First-principles data

* PdSeS (space group P2_12_12_1, No. 19): HSE06 calculated band-gap energy 0.52 eV; vs measured: PdSeS (PdS2 type): band gap = 0.65 eV
* BaGeN2 (space group Cmce, No. 64): r2SCAN calculated band-gap energy 2.70 eV
* Rb2LiFeF6 (space group Fm-3m): r²SCAN+U calculated band-gap energy 3.82 eV
* CuCaSF (space group P4/nmm, No. 129): HSE06 calculated band-gap energy 2.98 eV